Simulation summary

According to HSE06, the (001) surface of ScMnGe (I4/mmm) (20.1 Å film) has a calculated band gap of 0.00 eV.